{"formula": "Sn2PbAu2In", "sg": "R3m", "xc": "MACE-MPA-0 (machine-learned potential)", "remark": "without LO-TO splitting", "highest Γ-point phonon frequency [cm^-1]": 113}